With r2SCAN, we obtain for Ba2TiMnSe6 (P-3m1) (+2.25% biaxial strain in the (0001) plane, other dimensions held) (remark: not the ground state) a mean distance to the nearest neighbour of 2.715 Å, a shortest distance from Ti to its first shell of neighbours of 2.562 Å and a longest distance from Ti to its first shell of neighbours of 2.562 Å.